bilayer of MoSSe (S-Mo-Se from the bottom) on WSe2 with its upper layer shifted 1/6 of the cell's long diagonal from AbA AcA stacking, sites lettered from the bottom, anions in capitals, strained to a common lattice, AbA BaB is at 1/3
functional: r2SCAN+rVV10
remark: not checked against measurements
total energy referenced to the AbA BaB-stacked structure: 46.10 meV per unit cell
perpendicular distance between facing atomic planes of neighbouring layers: 3.508 angstrom
Δφ (electrostatic potential in vacuum, above minus below): 647.2 mV